compound  symmetry  system  measured  theory  remark  result
Fe₂CoPt  Pmmm, orthorhombic  -  -  SevenNet-0 (machine-learned potential)  without LO-TO splitting  highest Γ-point phonon frequency 278 cm^-1
LaSbO₃  P2₁/m, monoclinic  same cell size and shape as LaAsO₃  -  MACE-MPA-0 (machine-learned potential)  without LO-TO splitting  highest Γ-point phonon frequency 672 cm^-1
H₂CdSiO₄  Pm, monoclinic  -  -  PBEsol  -  hole effective mass (harmonic mean over directions) 1.247 m₀
TiF₂Cl₂  Cmmm, orthorhombic  (010) biaxial strain, ε = -0.5%  -  LDA  -  calculated energy gap 0.99 eV
Ga₂Al₃Sb₄As  Imm2, orthorhombic  -  -  r2SCAN  -  theoretical density 4.662 g/cm3; average nearest-neighbour interatomic distance 2.613 Å; lattice parameter a 4.293 Å; unit cell dimension b 4.295 Å; length of lattice vector c 30.23 Å; average Sb-site bond length (4 nearest neighbors) 2.651 Å
wurtzite MgO  P63mc  +3.6% shear strain between [1-100] and [0001]  unstrained MgO (Fm-3m): band gap = 7.7 eV (direct, optical)  HSEsol  -  calculated minimum direct energy gap 4.873 eV
MgAl2SnO6  R32  -  -  LDA  -  hole effective mass (harmonic mean over directions) 0.683 m₀
LuTaO₄  P4̄m2, tetragonal  -  -  LDA  doubtful  electron band mass 0.62 m₀
Zn₃SeTe₂  I4̄m2, tetragonal  -  -  PBEsol+D3  -  average volume per atom 25.2 Å³/atom
Sc₂Nb₂AuAg  P1, triclinic  Cm ordering  -  PBE  -  lattice parameter a 3.023 Å; unit cell dimension b 6.032 Å; length of lattice vector c 6.698 Å; theoretical density 8.327 g/cm3; average nearest-neighbour interatomic distance 2.966 Å
wurtzite CdSe  P63mc  +1.5% biaxial strain in the (0001) plane  -  r2SCAN  without LO-TO splitting  highest Γ-point phonon frequency 182 cm^-1
ScCoO₃  P4mm, tetragonal  external pressure of 3 GPa  -  PBE  doubtful  spin polarization near the Fermi level -58.19 %
C  Fd3̄m, cubic  external pressure of 4 GPa  C (diamond, Fd-3m) at ambient pressure: smallest direct gap = 7.3 eV (298 K)  SCC-DFTB (tight binding)  -  calculated minimum direct energy gap 6.987 eV
CoFe  Cmmm, orthorhombic  +0.5% strain applied along the [001] axis  -  PBEsol  -  longest Fe bond length in the first coordination shell 2.423 Å; mean ε_trans -0.161 %
Cu₃TaAs₂I₂  Cmm2, orthorhombic  (010) biaxial strain, ε = -0.75%  -  PET-MAD-S 1.6 (machine-learned potential)  -  average volume per atom 25.1 Å³/atom
Cs₄Mn₃HgF₁₂  R3̄m, rhombohedral  -  -  r2SCAN  -  magnetization M 0.25 μB per atom
Cd5HgS6  P3m1  -  -  r2SCAN  -  lattice parameter a 4.174 Å; length of lattice vector c 20.35 Å; theoretical density 5.164 g/cm3; average nearest-neighbour interatomic distance 2.550 Å
HfZrTi₂O₈  Pmm2, orthorhombic  +3.6% strain applied along the [001] axis  -  PBEsol  -  lattice parameter a 3.828 Å; unit cell dimension b 3.848 Å; length of lattice vector c 10.46 Å; theoretical density 5.317 g/cm3; average nearest-neighbour interatomic distance 1.990 Å; shortest O nearest-neighbour distance 1.960 Å
Ba2YBiO6  P4/mmm  -  -  TPSS  -  calculated energy gap 0.67 eV
MoSeTe  -  sheet, +1.5% uniaxial strain along a shortest lattice vector  -  Stillinger-Weber (force field)  -  lowest q = 0 optical phonon frequency ν_opt (minus sign if imaginary) 136.3 cm^-1
WMoIrO₉  P4mm, tetragonal  -  -  LDA  doubtful: it includes the strain energy of another functional's geometry  formation enthalpy -1.83 eV/atom
TiMoN  C2, monoclinic  -  -  PBE  -  average volume per atom 12.2 Å³/atom
MnNiSe₂  P3̄m1, trigonal  same cell size and shape as FeNiSe₂  -  PBE+SOC  -  magnetization M 0.72 μB per atom
Cu₂InAlO₄  P3̄m1, trigonal  +1.2% strain applied along the [11̄00] axis  -  PBE  -  strain energy per atom 0.714 meV per atom; tension-positive uniaxial stress 1.601 GPa